Simulation summary

compound & space group & system & functional & remark & surface energy σ [J m-2] \\
\hline
(11$\bar{2}$0)-oriented Ba$_8$Sr$_6$Ir surface & R$\bar{3}$, no. 148 & 11.4 Å film & mBEEF & doubtful: it includes the strain energy of another functional's geometry & 0.3 \\